At the HISS level, an As vacancy with added 2 H near the interface of Al2O3 on Ga-terminated GaAs(001) (1.7 Å into the GaAs from interface 1, the upper cation-terminated (001) face of GaAs against Al2O3) (remark: one site in one model; one charge is only metastable; includes a wider rearrangement of the stack; the same calculation in HSE06 missed its lab check) shows an ε(-1/-2) − E_VBM, GaAs of 2.57 eV and an ε(-1/-3) − E_VBM, GaAs of 2.18 eV.